With r2SCAN meta-GGA, we obtain for inverse Heusler Fe2CoSi (remark: metallic, and in good metals electrons carry most of the heat) a bulk over shear modulus of 1.95, a longitudinal sound speed of 6.93 km/s, a transverse sound speed of 3.83 km/s, a mean sound speed of 4.26 km/s, a Debye temperature of 575 K and a minimum lattice thermal conductivity of 1.7 W/(m K).
Calculations on TaMo7 (Immm) with r2SCAN meta-GGA yield a bulk modulus of 265 GPa.
Calculations on monoclinic CrFe2As6 (P2/m) with r2SCAN meta-GGA yield a net magnetic moment of 0.00 μB/atom.
With r2SCAN meta-GGA, we obtain for hexagonal Co6NiAs4 (P-6m2) (remark: metallic, and in good metals electrons carry most of the heat) a bulk over shear modulus of 2.43, a longitudinal sound speed of 5.37 km/s, a transverse sound speed of 2.77 km/s, a mean sound speed of 3.10 km/s, a Debye temperature of 400 K and a minimum lattice thermal conductivity of 1.1 W/(m K).
With r2SCAN meta-GGA, we obtain for rhombohedral Y3PdPt8 (R3m) a volume of 18.1 Å³/atom.
Calculations on tetragonal Y3Rh2Pd (P4/mmm) with r2SCAN meta-GGA yield a field gradient Vzz (Rh) of 0.93 ×10²¹ V/m², a field gradient's asymmetry (Rh) of 0.00, a field gradient Vzz (Pd) of -0.78 ×10²¹ V/m², a field gradient's asymmetry (Pd) of 0.00, a quadrupole coupling size (Pd) of 12.4 MHz and a highest NQR line (Pd) of 3.72 MHz.
Calculations on tetragonal CaTiVIr2 (I-4m2) with r2SCAN meta-GGA yield a plasma frequency of 3.24 eV, a rms Fermi velocity of 3.21 ×10⁵ m/s, a resistivity times mean free path of 16.1 ×10⁻¹⁶ Ω m², a lowest plasma frequency of 3.21 eV, a highest plasma frequency of 3.26 eV and a resistivity times mean free path along best axis of 15.6 ×10⁻¹⁶ Ω m².
With r2SCAN meta-GGA, we obtain for orthorhombic CaRh3Si2 (Imma) a bulk modulus of 166 GPa.
With r2SCAN meta-GGA, we obtain for hexagonal Zr3NiAu2Zn3 (P-62m) an electrons per atom (filled shells, Zn 3d) of 9.9 and a band centre from the Fermi level (filled shells, Zn 3d) of -7.18 eV.
With r2SCAN+rVV10 shifted to the HSE06 gap, we obtain for VAtO5 (Cc) a theoretical onset above band gap of 0.03 eV, an onset of direct absorption at 10 per μm of 2.86 eV, a direct absorption at 589 nm of 0.00 per μm and an efficiency of an ideal solar cell 0.5 μm thick by direct absorption of 8.5 %.
With r2SCAN+U, we obtain for tetragonal Mg6NiCoO8 (P4/mmm) a mean electron effective mass of 42.00 m_e.
Calculations on MgCoF5 (Immm) with r2SCAN+U yield a nearest neighbours (Co–F) of 1.85 Å and a nearest neighbours (Mg–F) of 1.90 Å.
Calculations on trigonal BaUNi2As2 (P-3m1) with r2SCAN meta-GGA yield a sizes of spin moments (with spin-orbit coupling, U) of 1.85 μB, a sizes of spin moments (with spin-orbit coupling, Ni) of 0.22 μB and a net spin moment (with spin-orbit coupling) of 1.93 μB per formula unit.
Calculations on tetragonal Al2TeO6 (P42/mnm) with r2SCAN shifted to the HSE06 gap yield a refractive index at long wavelengths of 1.84, an electronic permittivity of 3.38, a refractive index at 589 nm of 1.86, a birefringence at long wavelengths of 0.078, a birefringence at 589 nm of 0.078 and a Abbe number of 53.
Calculations on vacancy-ordered double perovskite Cs2WCl6 with r2SCAN+U+rVV10 shifted to the HSE06 gap yield a direct absorption at 589 nm of 0.00 per μm and an efficiency of an ideal solar cell 0.5 μm thick by direct absorption of 9.4 %.
Calculations on tetragonal Ba5Mg4In (P4/mmm) with r2SCAN meta-GGA yield a formation energy of -0.15 eV/atom.